Compound & Symmetry & System & Method & Remark & Result \\
\hline
surface reaction MoP(PF3)4(ads) → MoP(PF3)3(ads) + PF3(ads) on Mo/N-terminated β-Mo2N(001) & - & - & harmonic transition-state theory on r²SCAN+rVV10//rev-vdW-DF2 & the same calculation in rev-vdW-DF2 missed its lab check on barriers; the barrier may be too low, as DFT didn't follow the whole path; an earlier saddle may be higher & log10 of the reverse reaction rate per site in s⁻¹ at unit coverages and 300 °C -0.4 \\
a-InGaO (In:Ga = 1:5) & - & O vacancy with one H 3.9 Å away (charge 0; as H on metal; the missing O was bonded to 1 In and 2 Ga; the metals nearest to the vacant site are Ga at 1.8 Å, In at 1.8 Å, Ga at 2.3 Å, In at 3.3 Å and Ga at 3.5 Å) & HSE06 on r²SCAN geometries & not checked against measurements; a learned potential made the glass; this form is never the stable one in HSE06 & standard deviation σ of the entire In, Ga and H hyperfine pattern in ESR 293.1 mT; residual In, Ga and H hyperfine-induced ESR width without the dominant nucleus (SD of the full spectrum about its centre) 17.4 mT; fractional spin participation ratio in a supercell of approximately 180 atoms 0.042 \\
monoclinic HfO2 & P21/c & Sc on Hf's site next to Y on Hf's site, in its lowest form at each charge & DFT-r2SCAN & the pair may not be bound; not checked against measurements & defect relaxation volume in charge state -2 at EF = E_VBM 9.4 Å^3; Ω_rel for q = -2 with EF at the conduction-band minimum 7.7 Å^3; slope of defect formation energy vs. (001) biaxial tensile strain, charge state -2, Fermi level at VBM -196 meV/%; rate of change of formation energy with axial tensile strain, stress applied along [100] only, charge -2, electron chemical potential at the valence band maximum -129 meV/% \\
cubic ordered Ga0.75Al0.25P & P-43m & Cr interstitial defect (Cr_i), alloy with ordered site occupancies & DFT-HSE06 & a lower state may be missing; a charge may not be stable; this method missed its lab check & highest stable charge state 2 e \\
Hf(NMe2)4 adsorbed on bare monoclinic ZrO2(001) & - & molecular adsorption, coverage 0.93 nm⁻² & RPBE-D3//r²SCAN+rVV10 & not checked against measurements; partly dissociated, with a bond stretched by over 18%; the clean slab may have lower forms & energy of adsorption, negative when adsorption is favorable -3.99 eV \\
c-Si & - & complex formed by a substitutional Au dopant and a substitutional B dopant (Au_Si–B_Si), lowest-energy configuration for each charge state & DFT-HSE06 & the spin is unsure; the pair may not be bound & CTL (0/-1) referenced to the valence band edge, cell volume changed hydrostatically by -1.5% 0.641 eV; CTL (0/-1) referenced to the valence band edge, cell volume changed hydrostatically by +1.5% 0.601 eV; ε(0/-1) − E_VBM at +2% (001) biaxial strain, lowest-energy orientation 0.578 eV; CTL (0/-1) from the valence band edge at -1% strain, [110] uniaxial loading, most favourable orientation 0.632 eV; CTL (0/-1) from the valence band edge at +1% strain, [110] uniaxial loading, most favourable orientation 0.635 eV \\
H:Si0.5Ge0.5(100)-(2×1) with both atoms of every dimer singly H-terminated & - & F atom (bonded to Si of the surface) of reacted SF4 (split into F3S (on Ge) and F (on Si)), adsorbed at an areal density of 0.82/nm² & PBEsol ΔSCF on r²SCAN+rVV10 geometries & its lab check passed, but had no case like this; one random arrangement of the alloy; other products may be lower & F 1s binding energy (referenced to the vacuum level of the adsorbate-free surface, calibrated to one measured line) 690.18 eV \\
alpha-GaN & - & complex formed by a B atom occupying a Ga lattice site and a Zn atom occupying a Ga lattice site (B_Ga–Zn_Ga), charge 0, spin 1/2, about C1 symmetry, nucleus: N with 3 Ga at 1.93 to 1.94 Å, with the most spin & r²SCAN on HSE06 geometries & in a test radical the isotropic part was over 25% off the all-electron value & isotropic hyperfine parameter A_iso of ¹⁴N 54.7 MHz; ¹⁴N dipolar HFCC A_dip (A∥ = A_iso + 2A_dip) 36.2 MHz \\
amorphous In-Zn oxide (In:Zn = 2:1) & - & In atom (bonded to 6 O; 3.50 Å from the defect) at an O vacancy holding two H (charge +2; as one H on metal and a hydroxyl; the missing O was bonded to 1 In and 2 Zn; nearest metals Zn at 1.7 Å, In at 2.1 Å, Zn at 2.5 Å, In at 3.4 Å and In at 3.5 Å) & DFT-r2SCAN & not checked against measurements; a learned potential made the glass; without the cell's charged background, about 0.2 eV higher per unit of positive charge; with the core hole its sign may differ & initial-state indium 1s core-electron binding energy minus its mean value in the film without defects 0.34 eV; defect-induced initial-state shift in the In 1s binding energy of the same atom 0.20 eV \\
Mo(110) with half a monolayer of O adsorbed at three-fold hollows in a (2×1) pattern & - & C atom (bonded to O and Ru, and to 3 Mo of the surface; one of 2 alike) of intact adsorbed tricarbonyl(1,3-cyclohexadiene)ruthenium, adsorbed at an areal density of 0.89/nm² & RPBE ΔSCF on r²SCAN+rVV10 geometries & not checked against measurements; a bond of the surface opens & core-level C 1s binding-energy shift (relative to C bonded to O and Ru in gaseous Ru(chd)(CO)3, after adding the adsorbate-free surface's work function) -3.11 eV \\
rutile TiO2 & - & Ta atom occupying a Ti lattice site (Ta_Ti), charge 0, spin 1/2, about C2v symmetry, nucleus: Ti with 6 O at 1.92 to 2.00 Å, 3.56 Å from the atom with the most spin, mean of 2 alike & r²SCAN on HSE06 geometries & the defect's images may have set the spin's place & N↑ − N↓ in the atom's Voronoi cell 0.024 electrons \\
cubic AuAl2 & Fm-3m & Mo diffusing by the vacancy mechanism, on the Al sublattice, in a pair with one Al vacancy & RPBE on r²SCAN geometries & the same calculation in r2SCAN missed its lab check; may not be converged with the cell's size; a moment differs between the k-meshes & diffusion activation energy at constant vacancy concentration 0.94 eV \\
additional lanthanum atom in the amorphous GeO2 matrix & - & q = +3, midgap Fermi level, mean over the most stable site in each supercell & DD-PBE0 on r²SCAN geometries & not checked against measurements; a learned potential made the glass & E_sol vs. isolated La atom -10.61 eV \\
near-surface P out-diffusion in Ru(10-10) & - & 1.4 P/nm², subsurface (2.15–4.3 Å) → surface, most stable sites & BEEF-vdW on rescaled rev-vdW-DF2 geometries & not checked against measurements; metastable, as a structure with a displaced host atom lies over 1 eV lower; the saddle leads to a state with a displaced host atom; not the effective barrier, as the route passes a lower minimum that would trap the atom & energy of the saddle point relative to the starting site, without zero-point energy 0.00 eV \\
cubic BN & F-43m & complex formed by a Si atom occupying a B lattice site and the B vacancy (Si_B–V_B), charge 0, spin 1, about Cs symmetry, nucleus: B with 4 N at 1.51 to 1.58 Å, 4.1 Å from the atom with the most spin, mean of 2 alike & r²SCAN on HSE06 geometries & in a test radical the isotropic part was over 25% off the all-electron value & ¹¹B isotropic HFCC -7.49 MHz; dipolar hyperfine coupling T of ¹¹B (A∥ = a_iso + 2T) 1.20 MHz \\
clean β-Si3N4(0001) surface & - & Si atom (in Cl4Si2; bonded to 3 Cl and Si, and to N of the surface) of reacted Si2Cl6 (split into Cl4Si2 (on N and Si) and 2 × Cl (on Si)), adsorbed at an areal density of 0.67/nm² & PBEsol ΔSCF on r²SCAN+rVV10 geometries & not checked against measurements; the surface is metastable, as it has a lower form; other products may be lower & Si 2p3/2 binding energy minus that of Si bonded to 3 Cl and Si in gaseous Si2Cl6 -0.72 eV \\
a-InGaZnO (In:Ga:Zn = 2:3:1) & - & O atom (neighbours Ga at 1.84 Å (which has 4 O), Ga at 1.87 Å (4 O), In at 2.17 Å (5 O); 2.86 Å from the defect) at an O vacancy (charge +2; the missing O was bonded to 2 Ga and 1 Zn; nearest metals Zn at 2.2 Å, In at 2.5 Å, Ga at 2.7 Å, Ga at 3.0 Å and Zn at 3.2 Å) & LAK with a full core hole on r²SCAN geometries & such values missed their lab check; a learned potential made the glass & O K-edge XAS onset shift vs. the same atom in the defect-free structure 0.09 eV; shift of the intensity-weighted mean energy of the O K-edge absorption vs. the same atom with the defect absent -0.11 eV \\
the aqueous reaction HF + B(NH2)2(NHB(NH2)2) → BF(NH2)2 + B(NH2)3 & - & undissociated molecules at 1 mol/L in pure water, no explicit solvent & DLPNO-CCSD(T)/CBS//B3LYP-D4 plus ωB97M-V/SMD solvation & checked against only a few measurements; the continuum hydrates HF too weakly & ΔG_rxn at 25 °C -65.5 kJ/mol \\
F/H-terminated AlN(10-10) (one F per surface Al, one H per surface N) & - & etch step *Al + *NH2 + HBr(g) → *Al-Br + NH3(g) (HBr turning NH2 into NH3; once the site has reacted with 1 HBr), periodic slab with a lateral area of 0.93 nm² & rev-vdW-DF2//r²SCAN+rVV10 & not checked against measurements; includes a rearrangement after desorption; includes the relief of any strain from the step before; the reference surface relaxed to a lower form & desorption energy E_des of the volatile product -1.93 eV \\
cubic CoSi2 & Fm-3m & He bound to the Co vacancy, He coordination: 8 Si + 5 Co & DFT-r2SCAN & - & QTAIM atomic charge q(He) -0.12 e; Bader atomic volume of helium 4.1 Å^3 \\
a-InZnO (In:Zn = 1:1) & - & O atom (bonded to 4 In; 3.13 Å from the defect) at an O vacancy (charge 0; the missing O was bonded to 3 In; nearest metals In at 2.0 Å, In at 2.3 Å, In at 2.6 Å, Zn at 3.2 Å and Zn at 3.3 Å) & DFT-r2SCAN & such values missed their lab check; a learned potential made the glass; it may ionize in a larger cell & electric quadrupole coupling constant C_Q of the O-17 nucleus -2.74 MHz; EFG tensor asymmetry 0.85 \\
a-InGaZnO (In:Ga:Zn = 2:1:1) & - & O atom (neighbours Ga at 1.85 Å (which has 4 O), Zn at 1.91 Å (4 O), In at 2.23 Å (5 O), In at 2.24 Å (6 O); 3.13 Å from the defect) at an O vacancy (charge +2; the missing O was bonded to 1 In and 2 Ga; nearest metals Ga at 1.7 Å, Ga at 2.2 Å, In at 2.3 Å, Zn at 3.1 Å and In at 3.3 Å), convolved with a 1 eV broadening function, energies calibrated on the observed peak of ZnO & r²SCAN with a full core hole & such values missed their lab check; a learned potential made the glass; includes a lasting rearrangement of the glass & O K-edge NEXAFS peak position (5th of 5) 546.6 eV \\
a-InGaZnO4 (cooling rate 270 K/ps) & - & O atom (neighbours Zn at 1.98 Å (which has 4 O), Zn at 2.11 Å (3 O), In at 2.13 Å (6 O), In at 2.16 Å (5 O); 2.82 Å from the defect) at an O vacancy (charge 0; the missing O was bonded to 2 In and 1 Zn; nearest metals Zn at 1.7 Å, In at 1.8 Å, In at 2.3 Å, Ga at 3.2 Å and Ga at 3.2 Å), convolved with a 1 eV broadening function, energies calibrated on the observed peak of ZnO & r²SCAN with half a core hole & not checked against measurements; a learned potential made the glass & O K-edge absorption cross section at the 1st of 2 peaks 0.86 Mb; σ_abs at O K-edge peak 2 of 2 1.05 Mb \\
Pca2₁ ZrO2 with 6.25% Tb on cation sites, compensated by vacancies on 1.56% of O sites & - & fully relaxed, one Zr30Tb2O63 SQS, uniform shift-across (SA) switching path through Pbcm, O passing through the cation planes & r²SCAN+rVV10 & 4f levels left out & VTS per cation 33.52 Å^3; calculated VBM–CBM gap (at the transition state) 3.53 eV \\